{"formula": "Y2ScGaO6", "sg": "R-3, No. 148", "case": "at the lattice parameters of Y2ScAlO6", "xc": "B1WC", "absorption edge at α = 10 μm⁻¹ [eV]": 6.707, "reflectance at 589 nm [%]": 11.45, "refractive index at 589 nm": 2.023, "absorption index k at 589 nm": 0.000, "refractive index at 193 nm": 2.676, "absorption index k at 193 nm": 0.018}
{"formula": "BaHfSb2O8", "sg": "P-3m1, No. 164", "xc": "SCAN", "absorption edge at α = 10 μm⁻¹ [eV]": 4.091, "reflectance at 589 nm [%]": 9.807, "refractive index at 589 nm": 1.912, "absorption index k at 589 nm": 0.000, "refractive index at 193 nm": 2.052, "absorption index k at 193 nm": 0.334}